compound & space group & theory & shear modulus (Hill average) [GPa] & Young's modulus (Hill average) [GPa] & elastic constant C11 [GPa] & elastic constant C12 [GPa] & elastic constant C13 [GPa] & elastic constant C33 [GPa] \\
\hline
AlTa3Co8 & P3m1 & MACE-MPA-0 (machine-learned potential) & 60.64 & 166.1 & 322.8 & 170.2 & 157.3 & 300.9 \\